DFT results

[PET-OMAD-S+D3(BJ) (machine-learned potential)] Rb4Te3Se (Pm), (001) biaxial strain, ε∥ = +3%, ε⊥ = 0: elastic strain energy = 8.623 meV atom⁻¹, average in-plane normal stress (+ tensile, − compressive) = 1.250 GPa
[LDA] TiSi2O6 (C2), shear strain of +5.4% between the [001] and [010] directions: elastic strain energy = 1.697 meV atom⁻¹, shearing stress = 0.836 GPa